- cubic Sc2O3 (Ia-3), Pb on Sc's site, on the 8a site with 6 O neighbours at a mean 2.12 Å: DD-RSH-CAM (remark: this method missed its lab check) most positive thermodynamically stable charge state 1 e, lower limit of the stable charge states -1 e
- GaAl3P4 (P-43m), C on Al's site, an ordered alloy: r2SCAN with HSE06 band edges (remark: this method missed its lab check) most positive thermodynamically stable charge state 1 e, lower limit of the stable charge states -1 e